Ge,Sn-codoped polar orthorhombic ZrO2 (Pca2₁) with 3.12% Ge and 3.12% Sn on the cation sites, stress-free, one quasi-random Zr30GeSnO64 cell by r²SCAN+rVV10 => average Z*_Born(Ge) 4.45 e, average Z*_Born(Zr) 5.36 e, average Z*_Born(Sn) 4.59 e, average Z*_Born(O) -2.65 e